Simulation summary

Q: What does SevenNet-0 (machine-learned potential) give for mercury-site indium in HgCdTe$_{2}$ in R3m (1/7 substitution)?
A: The substitution energy is -0.44 eV.